Simulation summary

SbGe2BiSe5 (P3m1) was studied in rev-vdW-DF2, where its unit-cell parameter a equals 4.011 Å, its lattice constant c equals 16.75 Å, its mass density equals 6.197 g/cc and its average distance from each atom to its closest neighbor equals 2.772 Å.
Within PBEsol, CuInO8W2 (No. 3) is found to have a unit-cell parameter a of 4.779 Å, a cell length b of 5.789 Å, a lattice constant c of 4.986 Å, a mass density of 8.116 g/cc, an average distance from each atom to its closest neighbor of 1.899 Å and an interaxial angle β in the conventional cell of 91.21 deg.